First-principles data

When ZnBeSeTe (Ima2, No. 46) is calculated with DFT (PBEsol), the formation energy is -0.50 eV/atom.
When TaW2SiMo2 (I4/mmm, No. 139) is calculated with DFT (PBEsol), the calculated band gap is 0.00 eV.